First-principles data

With DFT-r2SCAN, we obtain for Ag7ScF12 (R-3) a log-log slope of magnetic moment versus volume of 0.00 and a K of 52.8 GPa.
Calculations on tetragonal La₂MnSb₄ (P4̄m2, tetragonal) with r2SCAN+rVV10 yield a log-log slope of magnetic moment versus volume of 0.26 and a K of 57.4 GPa.
Calculations on La2NiN3 (Immm) with DFT-r2SCAN yield a log-log slope of magnetic moment versus volume of 0.38 and a K of 154 GPa.
With DFT-r2SCAN, we obtain for HfFeCoSn (F-43m) a log-log slope of magnetic moment versus volume of 1.93 and a K of 148 GPa.
With DFT-r2SCAN, we obtain for tetragonal Zr₄TaGa₃ (I4/mcm, tetragonal) a log-log slope of magnetic moment versus volume of 1.19 and a K of 126 GPa.
With r2SCAN+rVV10, we obtain for monoclinic Ba₈PtO₂ (C2/m, monoclinic) a log-log slope of magnetic moment versus volume of -0.14 and a K of 10.3 GPa.
Calculations on tetragonal Ca₂NiPtN (P4/mmm, tetragonal) with DFT-r2SCAN yield a log-log slope of magnetic moment versus volume of 0.75 and a K of 88.8 GPa.
With DFT-r2SCAN, we obtain for monoclinic Sc₈CoCu₂ (C2/m, monoclinic) a log-log slope of magnetic moment versus volume of 2.16 and a K of 71.1 GPa.